Simulation summary

When Er1 Sn2 Zn1 [P4/nmm] is calculated with r2SCAN meta-GGA, the average interband contribution to Im(ε) in the 800–2500 nm range is 28.